First-principles data

r²SCAN run on tetragonal Pr2FeRuSi2 [P-4m2] (remark: 4f moments left out) finished: highest magnetic moment on any atom = 2.19 Bohr magnetons, Js = 0.00 T, absolute DOS spin polarization at EF = 0.00 %, energy of the lowest non-ferromagnetic order relative to the ferromagnetic state = -68 meV per magnetic atom
r²SCAN run on Cu8In7VSe8S8 [C2], (021) surface finished: surface energy σ = 0.5 J/m²